{"formula": "orthorhombic BaSrAg₄Ge₂Si₂", "sg": "Amm2, No. 38", "xc": "PBEsol", "polycrystalline longitudinal sound velocity [km/s]": 4.359, "polycrystalline transverse sound velocity [km/s]": 2.439, "θ_D^el [K]": 293.7}
{"formula": "orthorhombic Mn₄PtNi", "sg": "Cmmm, No. 65", "xc": "r2SCAN", "remark": "doubtful: it relaxed to a cell whose proportions differ from the given one's by over 8%", "polycrystalline longitudinal sound velocity [km/s]": 4.299, "polycrystalline transverse sound velocity [km/s]": 2.472, "θ_D^el [K]": 332.5}
{"formula": "monoclinic Ba₂ZnIn₃", "sg": "Cm, No. 8", "xc": "PBEsol", "polycrystalline longitudinal sound velocity [km/s]": 3.187, "polycrystalline transverse sound velocity [km/s]": 1.876, "θ_D^el [K]": 200.2}
{"formula": "orthorhombic Ti₃TaSi₂", "sg": "Cmmm, No. 65", "xc": "PBEsol", "polycrystalline longitudinal sound velocity [km/s]": 5.911, "polycrystalline transverse sound velocity [km/s]": 3.053, "θ_D^el [K]": 411.6}
{"formula": "Zr3Cu2AuGa3Sn3", "sg": "P-1", "xc": "PBEsol", "polycrystalline longitudinal sound velocity [km/s]": 4.529, "polycrystalline transverse sound velocity [km/s]": 2.387, "θ_D^el [K]": 303.7}
{"formula": "monoclinic AlSn₃C₃N", "sg": "Pm, No. 6", "xc": "PBEsol", "polycrystalline longitudinal sound velocity [km/s]": 6.563, "polycrystalline transverse sound velocity [km/s]": 3.818, "θ_D^el [K]": 515.3}
{"formula": "cubic TiPd₇", "sg": "Fm3̄m, No. 225", "xc": "EAM (force field)", "polycrystalline longitudinal sound velocity [km/s]": 4.486, "polycrystalline transverse sound velocity [km/s]": 1.919, "θ_D^el [K]": 260.5}
{"formula": "orthorhombic LaAgInGa₂", "sg": "Imm2, No. 44", "xc": "PBEsol", "polycrystalline longitudinal sound velocity [km/s]": 4.032, "polycrystalline transverse sound velocity [km/s]": 2.168, "θ_D^el [K]": 258.7}
{"formula": "Ga2PN", "sg": "Cm", "xc": "PBEsol", "polycrystalline longitudinal sound velocity [km/s]": 6.330, "polycrystalline transverse sound velocity [km/s]": 3.570, "θ_D^el [K]": 475.5}
{"formula": "monoclinic TaNbWRu₃", "sg": "Pm, No. 6", "xc": "PBEsol", "polycrystalline longitudinal sound velocity [km/s]": 5.464, "polycrystalline transverse sound velocity [km/s]": 2.683, "θ_D^el [K]": 362.1}
{"formula": "cubic Mg₄Te₃O", "sg": "P4̄3m, No. 215", "xc": "SevenNet-0 (machine-learned potential)", "polycrystalline longitudinal sound velocity [km/s]": 4.100, "polycrystalline transverse sound velocity [km/s]": 1.853, "θ_D^el [K]": 206.1}
{"formula": "orthorhombic InAl₅P₆", "sg": "C222, No. 21", "xc": "PBEsol", "polycrystalline longitudinal sound velocity [km/s]": 7.035, "polycrystalline transverse sound velocity [km/s]": 3.892, "θ_D^el [K]": 466.5}
{"formula": "cubic Sc₅AgSe₈", "sg": "F4̄3m, No. 216", "xc": "PET-MAD-S 1.6 (machine-learned potential)", "polycrystalline longitudinal sound velocity [km/s]": 4.323, "polycrystalline transverse sound velocity [km/s]": 1.938, "θ_D^el [K]": 221.4}
{"formula": "Al3AsSb2", "sg": "Imm2", "xc": "LDA", "polycrystalline longitudinal sound velocity [km/s]": 5.072, "polycrystalline transverse sound velocity [km/s]": 2.890, "θ_D^el [K]": 321.9}
{"formula": "cubic PdSnSb", "sg": "F4̄3m, No. 216", "xc": "PET-OMat-S (machine-learned potential)", "polycrystalline longitudinal sound velocity [km/s]": 3.396, "polycrystalline transverse sound velocity [km/s]": 0.984, "θ_D^el [K]": 116.0}
{"formula": "cubic MgYZnGa", "sg": "F4̄3m, No. 216", "xc": "PET-MAD-S 1.6 (machine-learned potential)", "polycrystalline longitudinal sound velocity [km/s]": 4.341, "polycrystalline transverse sound velocity [km/s]": 2.289, "θ_D^el [K]": 280.9}